Computed values

formula & space group & case & functional & remark & result & experimental value \\
\hline
Zn$_2$VSe$_4$ & I$\bar{4}$ & (001) in-plane biaxial strain of +2.4%, no out-of-plane cell relaxation & r²SCAN & - & density of states within about 0.2 eV of the Fermi level 0.301 states/eV per atom; spin polarisation near the Fermi level 100 %; largest spin moment on one atom 1.273 μB; energy relative to the unstrained cell 6.792 meV/atom; mean in-plane stress, positive in tension 1.822 GPa & - \\
ScMnGe & P4/nmm & - & PBEsol & - & Poisson's ratio (Hill average) 0.265; longitudinal speed of sound in a polycrystal 5.871 km/s; transverse speed of sound in a polycrystal 3.320 km/s; elastic Debye temperature 435.8 K & - \\
TiWS$_2$Se$_2$ & P$\bar{3}$m1 & (0001) in-plane biaxial strain of +1% & OFR2 & - & density of states within about 0.4 eV of the Fermi level 0.272 states/eV per atom & - \\
TiIr & P4/mmm & - & r²SCAN & - & lattice constant a 2.920 Å; lattice constant c 3.488 Å; density 13.41 g/cm³; mean distance to the nearest neighbour 2.703 Å; shortest distance from Ti to its first shell of neighbours 2.703 Å; longest distance from Ti to its first shell of neighbours 2.920 Å & a = 2.915, c = 3.468 Å (tetragonally distorted CsCl type) \\
CoPdAs & F$\bar{4}$3m & - & PET-OMat-S (machine-learned potential) & - & lowest optical phonon at the zone centre (negative if imaginary) 183.8 cm⁻¹ & - \\
Zr$_3$VTa$_6$Si$_8$ & P1 & - & HSE06 & doubtful: it includes the strain energy of another functional's geometry & formation energy -0.81 eV/atom & - \\
TiSr$_{2}$Ba$_{2}$GeS$_{8}$ & Pm & - & PBEsol & - & mean electron effective mass 1.22 m_e & - \\
Ag$_3$AuIn$_8$ & P422 & - & LDA & - & density of states within about 0.4 eV of the Fermi level 0.362 states/eV per atom & - \\
C$_2$N$_2$S$_3$ & Pnma & under 4 GPa pressure & evGW0@r2SCAN & - & computed smallest direct gap 4.855 eV & - \\
Ba$_3$Sc$_2$Cu$_2$O$_5$S$_2$ & I4/mmm & (110) in-plane biaxial strain of +1%, no out-of-plane cell relaxation & r²SCAN & - & hole mass (harmonic mean over directions) 1.323 m_e; energy relative to the unstrained cell 1.806 meV/atom; mean in-plane stress, positive in tension 2.058 GPa & - \\
ordered Ba$_{1.5}$Sr$_{0.5}$GeO$_4$ & Amm2 & under +4.5% shear between [100] and [010] & HSE06 & - & computed band gap 4.27 eV & - \\
Ti$_2$RhNi$_8$ & C2/m & lattice fixed to that of V$_2$RhNi$_8$ & HSE06 & - & computed band gap 0.00 eV & - \\